Calculated properties

When the reaction O-H* + Ru(tmm)(CO)3 → O-Ru(CO)3(tmm·H)* (Ru(tmm)(CO)3 = tricarbonyl(trimethylenemethane)ruthenium) at a full inhibitor layer of 1,2,4-triazole (bound by triazole + OH* → C2H2N3* + H2O; 3.4 per nm²) on a-SiO2 slab with 4.1 surface OH per nm² (surface cell area 1.45 nm²) is calculated with r²SCAN+rVV10 (remark: an unconfirmed saddle; one patch of a glass that a learned potential made; the slab has a lower form), the Bader charge of the reacting O atom at the transition state is -1.52 e, the Bader charge of the reacting H atom at the transition state is 0.33 e, the Bader charge of the reacting Ru atom at the transition state is 0.93 e and the Bader charge of the reacting C atom at the transition state is -0.27 e.

We ran r²SCAN+rVV10 on the reaction O-H* + AlMe3 → O-AlMe2* + CH4 (AlMe3 = trimethylaluminium) on a-Al2O3 slab with 7.2 surface OH per nm² (surface cell area 1.11 nm²) (remark: one patch of a glass that a learned potential made; the slab has a lower form) and found that its Bader charge of the reacting O atom at the transition state is -1.57 e, its Bader charge of the reacting H atom at the transition state is 0.46 e, its Bader charge of the reacting Al atom at the transition state is 2.44 e and its Bader charge of the reacting C atom at the transition state is -0.64 e.

When the reaction Mo(CO)6 → Mo(CO)5* + CO (neutral ligand's displacement) on monoclinic HfO2(-111) ALD starting surface with 2.3 terminal hydroxyls and 2.3 bridging hydroxyls (OH) per nm² (1.31 nm² supercell) is calculated with r²SCAN+rVV10, the Bader charge of the reacting O atom at the transition state is -1.34 e, the Bader charge of the reacting Mo atom at the transition state is 1.47 e and the Bader charge of the reacting C atom at the transition state is 1.03 e.